r²SCAN run on Cs2K2Ta3BiO12 (Fmmm) (remark: doubtful: the cell and its end members may not have kept one structure) finished: energy of mixing from K4Ta3BiO12 and Cs4Ta3BiO12 in the Im-3m structure = 8.424 meV/atom
r²SCAN run on CsK3Ta3BiO12 (R-3m) (remark: doubtful: the cell and its end members may not have kept one structure) finished: energy of mixing from K4Ta3BiO12 and Cs4Ta3BiO12 in the Im-3m structure = 6.093 meV/atom